Simulation summary

Crystal	Space group	System	Method	Remark	Result
PbSn7	P-43m	-	r²SCAN	-	density 5.957 g/cm³; mean distance to the nearest neighbour 2.858 Å; lattice constant a 6.614 Å; mean distance from Sn to its 4 nearest neighbours 2.859 Å; mean distance from Pb to its 4 nearest neighbours 2.900 Å
In3Al3N5Sb	Cm	-	HSE	-	density of states within about 0.4 eV of the Fermi level 0.082 states/eV per atom
Li2GaO2F	P-3m1	on the lattice of Li2AlO2F	DSH	-	computed smallest direct gap 9.133 eV
YPdLi4	F-43m	-	r²SCAN	-	computed band gap 0.00 eV
Zn3S2Se	R3m	-	DFT-LDA	-	volume 20.0 Å³ per atom
AsGa3P2	C2/m	-	PET-OMAD-S (machine-learned potential)	-	mean lattice thermal conductivity at 300 K 20.30 W/(m K); mean lattice thermal conductivity at 300 K with a single isotope of each element 20.68 W/(m K)
Cs2AcLaSe4	P2/m	-	r²SCAN	-	lowest optical phonon at the zone centre (negative if imaginary) 42.27 cm⁻¹; mean electronic relative permittivity 4.613; long-wavelength refractive index (mean over directions) 2.148
Ga2In3P2Sb3	R3m	-	r²SCAN	doubtful: differences from other cells or methods may come from unequal k-meshes, smearings or other settings	lowest optical phonon at the zone centre (negative if imaginary) 27.76 cm⁻¹
ordered Mg0.5Hg0.5O	R-3m	-	PET-OMAD-S+D3(BJ) (machine-learned potential)	-	volume 12.9 Å³ per atom
LuS3Sc2	P-3m1	-	r²SCAN	doubtful	resistivity from phonons at 300 K (in the basal plane) 36.73 μΩ cm; resistivity from phonons at 300 K (along c) 38.37 μΩ cm; electron-phonon coupling constant λ 0.942; electrons' mean free path at 300 K 2.685 nm
Ag2ZnSnS4	I-42m	-	GW (G0W0 from r²SCAN)	-	computed band gap 1.36 eV
CuGaHg2STe3	Cm	under biaxial strain of +3.6% in the (001) plane	N12	-	volume 29.2 Å³ per atom